Computed values

When La3Pd4Sn4 [Immm] is calculated with DFT-r2SCAN, the interband ε2 (3 eV) is 12 and the interband ε2 (5 eV) is 8.0.